First-principles data

When PbGaO(BO3) [Pnma] is calculated with HSE06, the theoretical minimum vertical gap between the valence and conduction bands is 4.45 eV and the bandgap calculated with spin–orbit coupling (SOC) is 4.16 eV.
We ran r²SCAN+D4 on iodine trichloride [P-1, triclinic] and found that its mass density is 3.17 g/cm3 and its signed distance to the hull of all other phases (positive above) is -76 meV/atom. As measured, it has a density of 3.19 g/cm³.